Crystal; Symmetry; System; Theory; Remark; Result
Cs2TlCl5; #107; -; r²SCAN; -; 50th-percentile optical transition energy 9.426 eV
AlB2N2P; #156; -; r²SCAN; -; 50th-percentile optical transition energy 8.013 eV
In7N2P5; I-4m2; -; HSE; doubtful; 50th-percentile optical transition energy 4.870 eV
monoclinic sodium azide; -; -; GGA-PBEsol; -; 50th-percentile optical transition energy 5.845 eV
Rb2NaCoH6; #164; +3.6% shear strain between [0001] and [1-100]; rMS-RPBEl; -; "50th-percentile optical transition energy 7.100 eV; energy relative to the unstrained structure 0.301 meV/atom; shear stress 0.160 GPa"
cubic GeTe; Fm-3m; -; r²SCAN; -; 50th-percentile optical transition energy 1.233 eV
CaLa2ZrO6; #148; -; r²SCAN; -; 50th-percentile optical transition energy 8.686 eV
Rb2AgYF6; #225; on the lattice of Rb2KYF6; r²SCAN; -; 50th-percentile optical transition energy 13.80 eV
TiZr2S5Se; #8; -2.25% biaxial strain in the (001) plane; r²SCAN+D3(BJ); -; "50th-percentile optical transition energy 3.113 eV; energy relative to the unstrained structure 6.848 meV/atom; mean biaxial stress (tension positive) -2.211 GPa"
Sc2PbZrO6; R3; -; mTASK; -; 50th-percentile optical transition energy 8.649 eV
LiNbO3-type zinc metagermanate; #161; -; TASK; -; 50th-percentile optical transition energy 12.00 eV
elemental nitrogen; #194; at 0.5 GPa; HSE06+BSE; -; 50th-percentile optical transition energy 12.47 eV
ZnGaNO; #29; -; AM05; -; 50th-percentile optical transition energy 7.330 eV
Rb2TiClBr5; I4mm; on the lattice of Rb2ZrClBr5; GGA-PBEsol; -; 50th-percentile optical transition energy 5.488 eV
SrSbAsO6; #149; +4.5% shear strain between [1-100] and [0001]; HSE06+BSE; -; 50th-percentile optical transition energy 9.405 eV
silver tetracyanoborate; #215; +0.8% biaxial strain in the (001) plane; GGA-PBEsol; -; "50th-percentile optical transition energy 7.561 eV; energy relative to the unstrained structure 0.087 meV/atom; mean biaxial stress (tension positive) 0.111 GPa"
AgGaSO; #1; P1 order with 60% unlike pairs; evGW@r²SCAN; doubtful: a label or description may not fit the structure that was computed; 50th-percentile optical transition energy 7.816 eV
Cs2PdCdBr6; I4/mmm; -; GGA-PBEsol; -; "50th-percentile optical transition energy 1.601 eV; G_Hill 8.83 GPa; modulus of elasticity (Hill average) 22.81 GPa; second-order elastic constant C11 34.27 GPa; second-order elastic constant C12 18.87 GPa"
chalcopyrite ZnSnP2; I-42d; +2% biaxial strain in the (001) plane, other dimensions held; GGA-PBEsol; -; "50th-percentile optical transition energy 3.539 eV; energy relative to the unstrained structure 8.368 meV/atom; mean biaxial stress (tension positive) 2.978 GPa"
Mg3Nb2O8; #12; -3% uniaxial strain along [100]; r²SCAN; -; "50th-percentile optical transition energy 8.760 eV; energy relative to the unstrained structure 5.276 meV/atom; uniaxial stress σ (positive in tension) -4.566 GPa"
ordered W0.75Mo0.25O3; #107; +2.4% uniaxial strain along [100]; LAK; -; "50th-percentile optical transition energy 4.730 eV; energy relative to the unstrained structure 10.92 meV/atom; uniaxial stress σ (positive in tension) 10.60 GPa"
chalcopyrite MgSiAs2; I-42d; -4.5% biaxial strain in the (100) plane; SCAN; -; "50th-percentile optical transition energy 4.623 eV; energy relative to the unstrained structure 32.22 meV/atom; mean biaxial stress (tension positive) -5.130 GPa"
silver gallate; #33; +0.5% biaxial strain in the (100) plane; r²SCAN; -; "50th-percentile optical transition energy 6.680 eV; energy relative to the unstrained structure 0.261 meV/atom; mean biaxial stress (tension positive) 0.671 GPa"
CaSnO2; #59; -; rev-vdW-DF2; -; 50th-percentile optical transition energy 1.814 eV